## Ni4Co [I4/m]
revTPSS results
magnetic moment per atom: 0.85 μB/atom

## Ge4S2TeSe [Pm], superlattice period 1 + 1
DFT-PBEsol results
V/N: 21.7 Å³/atom